First-principles data

With G0W0@r²SCAN, we obtain for NaBa2PI2 in P-3m1 a theoretical band gap by G0W0 of 2.70 eV. With r²SCAN+D4, we obtain for the (0001) surface of LiB2C2 in R-3m a work function of 6.07 eV. Calculations on K2MgSn in P6_3/mmc with r²SCAN yield a volume of 36.4 Å³/atom. Calculations on Pd29Se4 in P-42m with r²SCAN yield a shear modulus of 27 GPa and a Young's modulus of 75 GPa. Calculations on Sc2O2Te in C2/c with HSE06 yield a theoretical least direct gap of 2.53 eV. Calculations on KTl2In3Se6 in C2/m with r²SCAN+rVV10 yield a bulk modulus of 47 GPa. With G0W0 with the Bethe-Salpeter equation (from r²SCAN), we obtain for LiMg3InO5 in Cmcm (remark: estimated for the indirect exciton, with the direct one at 5.49 eV) a theoretical optical gap by G0W0 and the Bethe-Salpeter equation of 4.84 eV. Calculations on Hf10Ta2Be4CdSi8Te4 in C2/m with r²SCAN+rVV10 yield a formation energy of -0.72 eV/atom. Calculations on Ga15SbAs16 in I-43m with r²SCAN yield a volume of 23.4 Å³/atom. Calculations on monoclinic indium vanadate in C2/m with HSE06 yield a theoretical band gap of 4.53 eV. Calculations on Cd16S15 in I-43m with r²SCAN+rVV10 yield a volume of 24.5 Å³/atom. Calculations on InGaS2 in Pmn2_1 with r²SCAN+rVV10 yield a binding energy of a hydrogen-like acceptor of 53.7 meV, an orbital radius of a hydrogen-like acceptor of 9.7 Å, a binding energy of a hydrogen-like donor of 34.1 meV, an orbital radius of a hydrogen-like donor of 15.1 Å and a static permittivity that screens a point charge of 13.7. Calculations on interstitial H in B3AsP2 in Cc with the study of a defect (r²SCAN, against HSE06's band edges) yield a defect's formation energy in mid-gap, under the growth that favours it of 3.08 eV. Calculations on Y2PdSn6 in Cmmm with r²SCAN yield an energy of the cheapest swap of two unlike atoms of 2.02 eV. Calculations on a (0001) slab of HfTaPd6 in P6_3/mmc with r²SCAN yield a surface energy of 1.76 J/m2. Calculations on Nb2FeB2 in P4/mbm with r²SCAN yield a bulk modulus of 247 GPa. Calculations on Co5Rh16Ge7 in P4/mmm with r²SCAN yield a largest atomic moment of 2.42 μB, a magnetisation of 0.45 T, a size of the spin polarisation at Fermi level of 3 % and a lead of parallel spins over the best other order of 19 meV per magnetic atom. Calculations on Ni2BeAl in Fm-3m with r²SCAN yield a net magnetic moment of 0.00 μB/atom. With r²SCAN, we obtain for Mn2SiO5 in Pnnm a largest atomic moment of 3.21 μB, a magnetisation of 0.00 T and a lead of parallel spins over the best other order of -51 meV per magnetic atom. With r²SCAN+U, we obtain for Ni5OF8 in P-1 a formation energy of -2.09 eV/atom. With HSE06+D3, we obtain for CuGaSi2P4 in I-42m a net magnetic moment of 0.00 μB/atom. With r²SCAN, we obtain for VCo3Cu in R-3m (remark: the magnetic order is undecided) a largest atomic moment of 1.50 μB, a magnetisation of 0.00 T and a size of the spin polarisation at Fermi level of 0.00 %. Calculations on the (0001) surface of LaPt2Al in P63/mmc with r²SCAN yield a work function of 1.78 eV. Calculations on a (111) slab of CaNi7Pt48Zn7Sn in F-43m with r²SCAN (remark: on the Ni3Pt12Zn side of (111), O next to Ni and Pt, H to Pt) yield an energy of H2O's fragments side by side in r2SCAN of -0.41 eV.